Compound & Space group & Case & Method & Result \\
\hline
orthorhombic yttrium orthoaluminate & - & -1.6% equibiaxial strain in (001) & r2SCAN meta-GGA & ΔE vs. the undeformed cell 6.323 meV/atom; mean biaxial stress (tension positive) -6.360 GPa \\
ScNbMoGa & P4mm & +1% biaxial strain in the (110) plane, other dimensions held & PET-OMat-S (machine-learned potential) & ΔE vs. the undeformed cell 2.912 meV/atom; mean biaxial stress (tension positive) 2.539 GPa \\
β-silicon nitride & P6$_3$/m & under uniaxial strain of +2% in the [0001] direction & DFT (PBEsol) & ΔE vs. the undeformed cell 6.138 meV/atom; stress along the uniaxial loading direction (positive for tension) 9.278 GPa \\
ZnCu$_2$I$_4$ & I$\bar{4}$2m & under uniaxial strain of +1% in the [100] direction & r²SCAN+D3(BJ)-ATM & ΔE vs. the undeformed cell 0.205 meV/atom; stress along the uniaxial loading direction (positive for tension) 0.217 GPa \\